Computed values

Ca2AgCuS2F2 in P-4m2, tetragonal, constrained to the Sr2AgCuS2F2 lattice by GW (G0W0 from PBE) → onset energy of strong light absorption (abs. coeff. 10/μm) 3.790 eV, power reflection coefficient at 589 nm 17.62 %, refractive index at 589 nm 2.437, extinction coefficient κ (λ = 589 nm) 0.142, refractive index at 193 nm 1.950, extinction coefficient κ (λ = 193 nm) 1.192
Sc3InO6 in R3, rhombohedral, constrained to the Sc3VO6 lattice by HSE06 hybrid DFT → onset energy of strong light absorption (abs. coeff. 10/μm) 6.387 eV, power reflection coefficient at 589 nm 11.21 %, refractive index at 589 nm 2.006, extinction coefficient κ (λ = 589 nm) 0.000, refractive index at 193 nm 2.865, extinction coefficient κ (λ = 193 nm) 0.172